Simulation summary

At the DFT (r2SCAN) level, NbMn$_{3}$Pd$_{12}$ (No. 123) shows a shear modulus of 69 GPa and an E of 183 GPa.
At the DFT-PBEsol level, fluorite-type CoSi$_{2}$ (No. 225) shows a bulk modulus K of 196 GPa. When CoSi2 (Fm-3m) is measured, the bulk modulus is 158 GPa (298 K, 660 A film on Si(100), from fitted C11 and C12, Brillouin scattering).
According to DFT (r2SCAN), Lu$_{3}$Pt$_{4}$ (No. 148) has a formation enthalpy of -1.32 eV/atom.
At the r2SCAN+U level, LiMnSi$_{2}$O$_{6}$ (No. 2) shows a shear modulus of 55 GPa and an E of 139 GPa.